Simulation summary

According to ωB97M-V//r2SCAN+rVV10, Ta(NMe2)5 adsorbed on β-Si3N4(0001) with 6.0 F and 6.0 NH per nm² (not dissociated, surface concentration 0.67E14 cm-2) (remark: not checked against measurements) has an Ead (negative values indicate attraction to the surface) of -0.82 eV. At the PW6B95-D3(BJ)//ωB97X-D3(BJ) level, the gas-phase formation of Co(SiH3)Cl and HCl from CoCl2 and SiH4 by silylation (remark: not checked against measurements) shows a ΔrH(298 K) of 140.2 kJ mol⁻¹.